formula	case	theory	remark	thermochemical threshold at 0 K [eV]
gas-phase dissociative ionization e⁻ + ScCl3(OMe2) → ScCl3⁺ + Me2O + 2 e⁻	-	PBE0-D3(BJ)//ωB97X-D3(BJ)	not checked against measurements	12.18
gas-phase negative-ion formation process PCl + e⁻ → Cl⁻ + P	-	CCSD(T)//ωB97X-D3(BJ)	not checked against measurements	-0.33
gas-phase electron–SbOCl collision process yielding the SbO⁺ fragment ion, a neutral Cl atom and 2 free electrons	-	r2SCAN-D4//ωB97X-D3(BJ)	not checked against measurements	11.70
gas-phase dissociative electron attachment e⁻ + RuMeF2 → RuF2⁻ + CH3	-	B2GP-PLYP-D3(BJ)//ωB97X-D3(BJ)	not checked against measurements	-0.03
gas-phase dissociative electron attachment e⁻ + PH2(OtBu) → PH(OtBu)⁻ + H	-	B2GP-PLYP-D3(BJ)//ωB97X-D3(BJ)	not checked against measurements	2.44
the gas-phase ion-pair formation e⁻ + ZrCl3(OSiH3) → ZrCl3⁻ + SiH3O⁺ (rearranged) + e⁻	-	CCSD(T)//ωB97X-D3(BJ)	not checked against measurements; a ground state's spin is unsure	10.52
gas-phase dissociative electron attachment e⁻ + n-C3F7OCF=CF2 → CF2OCFCF2⁻ + C2F5	parent molecule: perfluoro(propyl vinyl ether)	B2GP-PLYP-D3(BJ)//ωB97X-D3(BJ)	not checked against measurements	1.65
gas-phase ion-pair formation e⁻ + P(OMe)3 → P(OMe)2⁺ + OCH3⁻ + e⁻	-	CCSD(T)//ωB97X-D3(BJ)	not checked against measurements	8.91
the gas-phase dissociative electron attachment e⁻ + H2NCH2CH2NH2 → NH2CH2CH2 + NH2⁻	parent molecule: ethylenediamine	r2SCAN-D4//ωB97X-D3(BJ)	not checked against measurements	2.77
the gas-phase dissociative electron attachment e⁻ + InCl3(OH2) → InCl3⁻ + H2O	-	B2GP-PLYP-D3(BJ)//ωB97X-D3(BJ)	not checked against measurements	-1.64
gas-phase DEA reaction SbOF + e⁻ → SbO⁻ + F	-	r2SCAN-D4//ωB97X-D3(BJ)	not checked against measurements	3.05
the gas-phase dissociative ionization e⁻ + Ru(EtCp)Me(CO) → Ru(EtCp)(CO)⁺ + CH3 + 2 e⁻	-	ωB97M-V//ωB97X-D3(BJ)	not checked against measurements	8.73
gas-phase dissociative ionization e⁻ + Si(OH)3(OMe) → Si(OH)3 + OCH3⁺ (rearranged) + 2 e⁻	-	B2GP-PLYP-D3(BJ)//ωB97X-D3(BJ)	not checked against measurements	12.47
gas-phase dissociative electron attachment e⁻ + Ta(NtBu)(OH)3 → Ta(OH)3 + NtBu⁻	-	PBE0-D3(BJ)//ωB97X-D3(BJ)	not checked against measurements	5.68
gas-phase dissociative electron attachment e⁻ + SiEtF2 → SiEtF + F⁻	-	PBE0-D3(BJ)//ωB97X-D3(BJ)	not checked against measurements	2.01
gas-phase dissociative electron attachment e⁻ + CH2(SiMe3)2 → (CH3)2SiCH2Si(CH3)3 + CH3⁻	parent molecule: bis(trimethylsilyl)methane	r2SCAN-D4//ωB97X-D3(BJ)	not checked against measurements	3.72
gas-phase ion-pair formation e⁻ + CuCp(NMe3) → CuCp⁻ + NMe3⁺ + e⁻	-	r2SCAN-D4//ωB97X-D3(BJ)	not checked against measurements; a structure keeps a stray imaginary mode	8.20
gas-phase ion-pair formation e⁻ + CH2OMe → OCH3⁺ (rearranged) + CH2⁻ + e⁻	parent molecule: methoxymethyl radical	CCSD(T)//ωB97X-D3(BJ)	not checked against measurements	10.65
gas-phase dissociative electron attachment e⁻ + SbH2(OEt) → SbH2⁻ + OEt	-	CCSD(T)//ωB97X-D3(BJ)	not checked against measurements; a structure keeps a stray imaginary mode	1.47
gas-phase dissociative electron attachment e⁻ + Rh(allyl)2 → Rh(allyl)⁻ + allyl	-	ωB97M-V//ωB97X-D3(BJ)	not checked against measurements	2.40
gas-phase dissociative ionization e⁻ + ZnMe(dmp) → ZnMe⁺ + dmp + 2 e⁻	dmp: 3-dimethylaminopropyl	PBE0-D3(BJ)//ωB97X-D3(BJ)	not checked against measurements	10.48
gas-phase ion-pair formation e⁻ + SiMe3F → SiMe2F⁺ + CH3⁻ + e⁻	-	CCSD(T)//ωB97X-D3(BJ)	not checked against measurements	10.77
formation of a rearranged MoHCl⁺ ion via e⁻ + MoHCl2 → MoHCl⁺ + Cl + 2e⁻ in the gas phase	-	CCSD(T)//ωB97X-D3(BJ)	not checked against measurements	12.01
AlH3⁻ formation through loss of neutral NH3 in DEA to gaseous AlH3(NH3)	-	ωB97M-V//ωB97X-D3(BJ)	not checked against measurements	0.86
gas-phase dissociative electron attachment e⁻ + GeMeI → GeMe⁻ + I	-	r2SCAN-D4//ωB97X-D3(BJ)	not checked against measurements	1.98
gas-phase dissociative ionization e⁻ + GaH2(OtBu) → GaH2⁺ + OtBu + 2 e⁻	-	B2GP-PLYP-D3(BJ)//ωB97X-D3(BJ)	not checked against measurements	11.14
breakup of a free W(PF3) molecule into atomic tungsten and PF3⁻ on electron capture	-	PBE0-D3(BJ)//ωB97X-D3(BJ)	not checked against measurements; includes a large, rough spin-orbit shift; a ground state's spin is unsure	1.22
the gas-phase dissociative electron attachment e⁻ + SnCl3(StBu) → SnCl3⁻ + StBu	-	B2GP-PLYP-D3(BJ)//ωB97X-D3(BJ)	not checked against measurements	-1.25
formation of the CH2FCH⁺/H⁻ ion pair (cation rearranged) in electron collisions with free CH2FCH2 molecules	parent molecule: 2-fluoroethyl radical	CCSD(T)//ωB97X-D3(BJ)	not checked against measurements	10.93
the gas-phase dissociative electron attachment e⁻ + AlMe2(CH2tBu) → AlMe(CH2tBu)⁻ + CH3	-	PBE0-D3(BJ)//ωB97X-D3(BJ)	not checked against measurements	2.49
gas-phase ion-pair process e⁻ + PdO(OH) → PdO⁺ + OH⁻ + e⁻	-	B2GP-PLYP-D3(BJ)//ωB97X-D3(BJ)	not checked against measurements	9.95
gas-phase ion-pair formation e⁻ + Si(OH)(OEt) → Si(OH)⁺ + OEt⁻ + e⁻	-	ωB97M-V//ωB97X-D3(BJ)	not checked against measurements	9.69